First-principles data

CdBa2B6O12 [#148], +4.5% shear strain between [1-100] and [0001]; PBEsol; calculated smallest valence-to-conduction band gap at the same k-point 4.533 eV
indium aluminum phosphide (InAl2P3) [#156], +2% uniaxial strain along [1-100]; HSE06@PBE; calculated smallest valence-to-conduction band gap at the same k-point 2.420 eV
ordered Mg0.375Zn0.625Te [#25], Pmm2 order with 25% unlike pairs; PBE; calculated smallest valence-to-conduction band gap at the same k-point 1.488 eV
Al3PAs2 [#36], +3% uniaxial strain along [010], other dimensions held; HSE06@PBE; calculated smallest valence-to-conduction band gap at the same k-point 2.383 eV
Na3SbS4 [#217], +2.25% shear strain between [001] and [110]; PBEsol; calculated smallest valence-to-conduction band gap at the same k-point 1.833 eV
ordered AlP0.5As0.5 [#160], +1.5% biaxial strain in the (0001) plane, other dimensions held; r²SCAN+D4; calculated smallest valence-to-conduction band gap at the same k-point 2.434 eV
cesium thallium fluoride (CsTlF3) [#225], +1.6% biaxial strain in the (110) plane; HSE06@PBE; calculated smallest valence-to-conduction band gap at the same k-point 3.922 eV
ordered Hf0.5Zr0.5GeO4 [#119], -4.5% biaxial strain in the (001) plane, other dimensions held; PBE; calculated smallest valence-to-conduction band gap at the same k-point 4.747 eV
AlI3, sheet, +1% biaxial strain in its plane; r²SCAN; calculated smallest valence-to-conduction band gap at the same k-point 2.971 eV
ordered ZnS0.5Te0.5 [#156], at 1.5 GPa; HSE06@PBE; calculated smallest valence-to-conduction band gap at the same k-point 1.054 eV
CdMg2Ge3O6 [#8]; PBE0@PBE; calculated smallest valence-to-conduction band gap at the same k-point 3.583 eV
YGaAl2N4 [C2/m], +1% uniaxial strain along [100], other dimensions held; HSE06@PBE; calculated smallest valence-to-conduction band gap at the same k-point 3.094 eV
lithium hafnium tungsten oxide (Li2HfWO6) [#146], -4.5% uniaxial strain along [0001], other dimensions held; HSE06@PBE; calculated smallest valence-to-conduction band gap at the same k-point 5.080 eV
rock-salt MgSe [Fm-3m]; GW (G₀W₀@PBE); calculated smallest valence-to-conduction band gap at the same k-point 3.693 eV [measured: MgSe (zincblende, F-43m): band gap = 4.0 eV]
lanthanum yttrium aluminum oxide (LaYAl2O6) [#121]; LDA; calculated smallest valence-to-conduction band gap at the same k-point 3.470 eV
ordered In0.75Ga0.25Se, 2D sheet, +1% biaxial strain in its plane; revPBE+D3; calculated smallest valence-to-conduction band gap at the same k-point 1.713 eV